Calculated properties

Al₂Cs₃P₃ (P2₁/m); r²SCAN+rVV10 shifted to the HSE06 gap; refractive index at long wavelengths 2.50; electronic permittivity 6.25; refractive index at 589 nm 2.77; birefringence at long wavelengths 0.106; birefringence at 589 nm 0.173; onset of direct absorption at 1 per μm 2.26 eV
Au₂BaGeSe₃S (P1); r²SCAN+rVV10 shifted to the HSE06 gap; refractive index at long wavelengths 2.70; electronic permittivity 7.26; refractive index at 589 nm 3.01; birefringence at long wavelengths 0.218; birefringence at 589 nm 0.315; onset of direct absorption at 1 per μm 2.30 eV
Li8Be5(BO3)6 (P-1); r²SCAN shifted to the HSE06 gap; refractive index at long wavelengths 1.59; electronic permittivity 2.53; refractive index at 589 nm 1.60; birefringence at long wavelengths 0.058; birefringence at 589 nm 0.060; Abbe number 83
CdNiPuO6 (C2/c); r²SCAN+U shifted to the HSE06 gap; refractive index at long wavelengths 2.44; electronic permittivity 5.98; refractive index at 589 nm 2.67; birefringence at long wavelengths 0.366; birefringence at 589 nm 0.477; onset of direct absorption at 1 per μm 2.49 eV
RbKTl2Te2 (P-3m1); r²SCAN shifted to the HSE06 gap + spin-orbit coupling; refractive index at long wavelengths 3.03; electronic permittivity 9.16; refractive index at 589 nm 4.13; birefringence at long wavelengths 0.125; birefringence at 589 nm 0.224; onset of direct absorption at 1 per μm 1.47 eV
RhSiTe₃ (R3̄); r²SCAN+rVV10 shifted to the HSE06 gap; refractive index at long wavelengths 3.77; electronic permittivity 14.2; refractive index at 589 nm 4.29; birefringence at long wavelengths 0.455; birefringence at 589 nm 1.305; onset of direct absorption at 1 per μm 1.40 eV
Ti2IBr2Cl (Pmn21); r²SCAN+U+rVV10 shifted to the HSE06 gap; refractive index at long wavelengths 1.98; electronic permittivity 3.94; refractive index at 589 nm 2.06; birefringence at long wavelengths 0.102; birefringence at 589 nm 0.161; onset of direct absorption at 1 per μm 2.74 eV
In₂ScBiO₆ (R3); r²SCAN shifted to the HSE06 gap + spin-orbit coupling; refractive index at long wavelengths 2.23; electronic permittivity 4.95; refractive index at 589 nm 2.32; birefringence at long wavelengths 0.065; birefringence at 589 nm 0.066; Abbe number 16
W₂Y₂O₉ (P1̄); r²SCAN shifted to the HSE06 gap; refractive index at long wavelengths 2.14; electronic permittivity 4.59; refractive index at 589 nm 2.20; birefringence at long wavelengths 0.171; birefringence at 589 nm 0.197; Abbe number 29
Tl2HfSi2O7 (P21/m); r²SCAN shifted to the HSE06 gap; refractive index at long wavelengths 1.97; electronic permittivity 3.88; refractive index at 589 nm 2.02; birefringence at long wavelengths 0.081; birefringence at 589 nm 0.090; Abbe number 30
Cs2RuO3 (P-62c); r²SCAN+rVV10 shifted to the HSE06 gap; refractive index at long wavelengths 1.78; electronic permittivity 3.18; refractive index at 589 nm 1.83; birefringence at long wavelengths 0.133; birefringence at 589 nm 0.141; Abbe number 25
Cr₂Li₃O₅ (P1̄); r²SCAN+U shifted to the HSE06 gap; refractive index at long wavelengths 2.24; electronic permittivity 5.00; refractive index at 589 nm 2.53; birefringence at long wavelengths 0.380; birefringence at 589 nm 0.952; onset of direct absorption at 1 per μm 2.00 eV
CrCmS₃ (Pnma); r²SCAN shifted to the HSE06 gap; refractive index at long wavelengths 3.16; electronic permittivity 9.98; refractive index at 589 nm 3.85; birefringence at long wavelengths 0.168; birefringence at 589 nm 0.285; onset of direct absorption at 1 per μm 1.73 eV
CoLiRbO₃ (Cmcm); r²SCAN+U shifted to the HSE06 gap; refractive index at long wavelengths 2.20; electronic permittivity 4.84; refractive index at 589 nm 2.55; birefringence at long wavelengths 0.251; birefringence at 589 nm 0.504; onset of direct absorption at 1 per μm 2.20 eV
Gd₂Cs₃Cl₉ (P3̄m1); r²SCAN+rVV10 shifted to the HSE06 gap; refractive index at long wavelengths 1.68; electronic permittivity 2.83; refractive index at 589 nm 1.70; birefringence at long wavelengths 0.010; birefringence at 589 nm 0.010; Abbe number 49
W₃Sc₂O₁₂ (P2/c); r²SCAN shifted to the HSE06 gap; refractive index at long wavelengths 2.17; electronic permittivity 4.71; refractive index at 589 nm 2.23; birefringence at long wavelengths 0.115; birefringence at 589 nm 0.127; Abbe number 27